DFT results

| Crystal | Space group | Functional | Remark | Enthalpy of formation [eV per atom] |
|---|---|---|---|---|
| TaIrRhZn | I-4m2 | DFT (r2SCAN) | - | -0.65 |
| AgNb2Cl12 | P-1, no. 2 | r2SCAN+D3(BJ)-ATM | - | -1.33 |
| TaLaCa2O6 | R-3, no. 148 | hybrid DFT (HSE06) | doubtful: it includes the strain energy of another functional's geometry | -3.23 |
| SrTeF6 | Fm-3m, no. 225 | WC | - | -2.75 |
| ZrHf3Y4Sb4 | C2/m, no. 12 | SevenNet-0 (machine-learned potential) | - | -0.78 |
| Li4Si2SeS5 | P1, no. 1 | hybrid DFT (HSE06) | - | -1.14 |
| KRbSe | F-43m, no. 216 | DFT (r2SCAN) | - | -1.27 |
| Ti2ZrSSe5 | Cm, no. 8 | r2SCAN+D3(BJ) | - | -1.43 |
| Sc3AsS2 | P-3m1, no. 164 | BEEF-vdW | - | -1.72 |
| In5N2PSbAs | Cm, no. 8 | r2SCAN+SOC | doubtful: it includes the strain energy of another functional's geometry | -0.05 |
| ordered Sn0.25Ge0.375Si0.375 | Cmm2, no. 35 | PET-MAD-S 1.6 (machine-learned potential) | - | 0.09 |
| VMoSi2 | P2/m, no. 10 | DFT (r2SCAN) | - | -0.16 |